Simulation summary

WC predicts that tetragonal AlBP2 (P-4m2) (remark: doubtful: the cell and its end members may not have kept one structure) has a ΔH_mix relative to BP (F-43m) and AlP (F-43m) of 260.1 meV/atom.